Simulation summary

adsorbed cyclo-C(CO)CHCHCHCH on the (111) surface of platinum was studied in rev-vdW-DF2, where its shortest C-Pt distance (adsorbate C, surface Pt) equals 2.00 Å, its O–C bond distance in the adsorbate equals 1.20 Å and its longest carbon-carbon bond length in the adsorbate equals 1.51 Å.